We ran PBE+U on Ba4Ni6MoO16 in Fmm2 and found that its net magnetic moment is 0.00 μB per atom.
Experiment gives unstrained BiCrO3 (C2/c) a saturation moment per atom of 0.01 μB (in a saturating field, approximate weak net moment of antiferromagnet, below 120 K). We ran PBEsol on BiCrO3 in R32 (-3% [0001] uniaxial strain) and found that its net magnetic moment is 0.60 μB per atom.
We ran PBE+U on Gd12Ni6In in Im-3 and found that its net magnetic moment is 4.65 μB per atom.
We ran PBE on AgOsCa2O6 in Fm-3m and found that its net magnetic moment is 0.14 μB per atom.